DFT results

formula, symmetry, theory, remark, net spin moment [μB per atom]
CaMg2CdS4, No. 31, r2SCAN meta-GGA, -, 0.00
K2LiVO4, No. 20, r2SCAN meta-GGA, -, 0.00
Ta5PdSi2, No. 140, r2SCAN meta-GGA, -, 0.00
MnO, No. 12, r2SCAN meta-GGA, -, 0.00
NaYS2, No. 186, HSE06 hybrid DFT, -, 0.00
CdRu2O6, No. 136, r2SCAN meta-GGA, -, 0.00
LiNi4ZnGe2, P4/mmm, r2SCAN meta-GGA, -, 0.00
AgGaSiTe4, Pc, r2SCAN meta-GGA, -, 0.00
TmMg3, No. 12, DFT (PBE), 4f moments left out, 0.00
CsNaPt, No. 62, DFT (PBE), -, 0.00
K3BF6, No. 87, r2SCAN0, -, 0.00
Mn2NbN3, Cmc21, r2SCAN meta-GGA, -, 0.00
Y3Fe7Ni2, No. 166, r2SCAN meta-GGA, -, 1.33
NaHgF4, No. 119, r2SCAN meta-GGA, -, 0.00
NaLiO, No. 62, r2SCAN meta-GGA, -, 0.00
Sr2ScVO6, No. 87, r2SCAN meta-GGA, -, 0.00
BaPdIn2, No. 63, r2SCAN meta-GGA, -, 0.00
FePdF5, No. 14, r2SCAN meta-GGA, the magnetic order is undecided, 0.00
CuAlGe2P4, I-4, r2SCAN+rVV10, -, 0.00
KBaCuMn2S4, No. 67, r2SCAN meta-GGA, -, 0.00
Zr2FeP2, No. 186, r2SCAN+rVV10, -, 0.00
Mn3Fe2O8, C2/m, PBE+U, -, 0.00
Rb9Rh2O9, No. 12, r2SCAN meta-GGA, -, 0.00
Rb2AuI, No. 187, DFT (PBE), -, 0.00